{"compound": "Sr3YSn12", "space_group": "P4/mmm", "method": "r²SCAN", "width of the hyperbolic frequency range [eV]": 0.00, "mean imaginary part of the interband dielectric function from 800 to 2500 nm": 75}
{"compound": "CaLaRu2Ge2", "space_group": "P4mm", "method": "r²SCAN", "cell volume per atom [Å³ per atom]": 21.4}
{"compound": "Ca8Rh2Au3", "space_group": "Cmmm", "method": "r²SCAN", "resistivity–mean free path product along the worst axis [×10⁻¹⁶ Ω m²]": 42.6}
{"compound": "NaSrGaP2", "space_group": "C2/m", "method": "HSE06", "calculated lowest direct bandgap [eV]": 1.20, "calculated band gap in the presence of spin-orbit coupling [eV]": 1.20}
{"compound": "K2HgTiS4", "space_group": "I-4", "method": "r²SCAN+rVV10", "formation enthalpy [eV atom⁻¹]": -1.19}
{"compound": "Pd9ZnSb2", "space_group": "P4/mmm", "method": "r²SCAN", "volume-specific absorption cross-section σ_abs/V of a small sphere in H₂O (400–700 nm) [μm²/μm³]": 12, "volume-specific absorption cross-section σ_abs/V of a small sphere in H₂O (700–1350 nm) [μm²/μm³]": 3.0}
{"compound": "La5Ru3Ga2", "space_group": "I213", "method": "r²SCAN", "real permittivity ε′ at 633 nm": 6.1, "imaginary dielectric function ε2(633 nm)": 26}
{"compound": "TaVPd6", "space_group": "P4/mmm", "method": "r²SCAN", "formation enthalpy [eV atom⁻¹]": -0.38}
{"compound": "CaYCo4Ge4", "space_group": "P4/mmm", "method": "r²SCAN", "plasma frequency [eV]": 3.20, "root-mean-square Fermi velocity [×10⁵ m/s]": 4.00, "ρλ [×10⁻¹⁶ Ω m²]": 20.2, "minimum unscreened plasma frequency [eV]": 3.15, "largest intraband plasma frequency [eV]": 3.22, "ρ × λ (best axis) [×10⁻¹⁶ Ω m²]": 19.8}
{"compound": "ordered BeBr1.5Cl0.5", "space_group": "Cm", "method": "HSE06", "calculated E_gap [eV]": 6.75}
{"compound": "HgGeS", "space_group": "Pmmn", "method": "r²SCAN+rVV10", "Im ε_inter at ħω = 3 eV": 15, "Im ε_inter at ħω = 5 eV": 8.1}
{"compound": "ScTi2Pd9", "space_group": "P4/mmm", "method": "r²SCAN", "⟨V_Bader⟩(Sc) [Å3]": 9.9, "⟨V_Bader⟩(Ti) [Å3]": 9.6, "⟨V_Bader⟩(Pd) [Å3]": 16.8}